Computed values

| Formula | Space group | Case | Method | Remark | Result | observed |
|---|---|---|---|---|---|---|
| AgAl3Y4 | - | (110)-oriented slab, about 10 Å thick, with Cd for the outermost Al | hybrid DFT (HSE06) | - | theoretical bandgap energy 0.00 eV | - |
| BaGa5(10-10) surface | P6/mmm | 7.9 Å film | DFT (PBEsol) | doubtful | average DOS within approximately ±0.2 eV of the Fermi level 0.300 states/eV per atom | - |
| Rh3Ru | I4/mmm | neutral Ru(Rh) defect (site 1 of 2), 32-atom cell, Rh-rich | MS0 | doubtful: it includes the strain energy of another functional's geometry | E_form -0.07 eV | - |
| AgAu | P-6m2 | - | DFT (LDA) | - | average DOS within approximately ±0.2 eV of the Fermi level 0.294 states/eV per atom; Fermi velocity averaged over the Fermi surface 12.71 10⁵ m/s | - |
| BGaPSb | Cm | Si(Sb) defect (site 3 of 3), 1 in 6 | DFT (r2SCAN) | - | average DOS within approximately ±0.4 eV of the Fermi level 0.076 states/eV per atom | - |
| Ba4Ge2O | P21/m | Sn(Ge) defect (site 1 of 2), 1 in 8 | HSE12s | - | average DOS within approximately ±0.4 eV of the Fermi level 0.247 states/eV per atom | - |
| InGaSb2 | I-42d | Al substituting for In, 1 in 8 | PET-OMat-S (machine-learned potential) | - | substitution energy -0.02 eV | - |
| Ni2SeTe2 | P-1 | - | SevenNet-0 (machine-learned potential) | - | V/N 20.8 Å³ per atom | - |
| MgSe4SiTl2 | I-42m | Bi(Se) defect, 1 in 16 | hybrid DFT (HSE06) | doubtful: a hybrid seldom loses a moment, so this one has probably kept a false state from its start | theoretical max. energy gap near EF 0.427 eV; theoretical energy gap between occupied and unoccupied states 0.000 eV; net spin magnetic moment per cell 0.000 μB; maximum site-projected spin moment 0.000 μB | - |
| Al3Au2In | P-4m2 | - | HSEsol | - | average DOS within approximately ±0.4 eV of the Fermi level 0.251 states/eV per atom | - |
| Al3PdSi2Y3 | P-62m | - | PET-OMat-S (machine-learned potential) | - | bulk modulus B 93 GPa | - |
| LaNi4Sc | F-43m | neutral V(Ni) defect, 24-atom cell | DFT (r2SCAN) | - | average nearest-neighbor outward relaxation at the defect site 0.061 angstrom; greatest distance moved by any host atom 0.257 angstrom | - |
| BaSrPt | P3m1 | (11-20) surface, 11.0 Å film | r2SCAN+D3(BJ) | - | average DOS within approximately ±0.2 eV of the Fermi level 0.418 states/eV per atom | - |
| CNSc3Sn | P-3m1 | S(N) defect, 1 in 6 | DFT (r2SCAN) | - | unit-cell edge length a 3.334 angstrom; unit cell dimension c 20.29 angstrom; average of the 6 shortest interatomic distances from the doping site 2.465 angstrom; ΔV_atom/V_atom 2.515 % | - |
| BaCa4Sr2(11-20) surface | P3m1 | 4.0 Å film | DFT (PBEsol) | - | theoretical bandgap energy 0.00 eV | - |
| CuLi4Ni7 | Pm | - | hybrid DFT (HSE06) | - | theoretical bandgap energy 0.00 eV | - |
| SrZnSb2 | P4/nmm | neutral Sb-on-Zn antisite, 32-atom cell | DFT (PBEsol) | doubtful | average DOS within approximately ±0.4 eV of the Fermi level 0.256 states/eV per atom | - |
| Mg14SnY | Amm2 | neutral C(i) defect, 32-atom cell | DFT (PBEsol) | - | average DOS within approximately ±0.4 eV of the Fermi level 0.421 states/eV per atom | - |
| Ir3Si2 | P-3m1 | Cu substituting for Ir (11-fold site), 1 in 18 | DFT (LDA) | doubtful: it includes the strain energy of another functional's geometry | substitution energy 1.49 eV | - |
| CdCl2-type Cl2Co | R-3m | - | mTASK | - | maximum site-projected spin moment 2.746 μB | ordered moment 3.1 μB (rhombohedral, for Co, neutron diffraction) |
| S2SeSr6Te3 | C2 | - | DFT (PBEsol) | - | V/N 31.8 Å³ per atom | - |
| F6OsRb2(110) surface | Fm-3m | 12.2 Å film | DFT (r2SCAN) | - | maximum site-projected spin moment 1.193 μB | - |
| ScZnSn | Pnma | neutral Sn vacancy, 24-atom cell | DFT (LDA) | - | average DOS within approximately ±0.4 eV of the Fermi level 0.578 states/eV per atom | - |
| BaGa4Pd3 | P4/mmm | neutral Ba(i) defect, 32-atom cell | SOGGA | - | average DOS within approximately ±0.4 eV of the Fermi level 0.469 states/eV per atom | - |